formula; space group; functional; longitudinal wave velocity of the polycrystalline aggregate [km/s]; transverse acoustic velocity v_T in polycrystalline form [km/s]; θ_D from the mean sound velocity [K]
Ag3CuBr4; P-43m; AM05; 2.760; 0.881; 98.19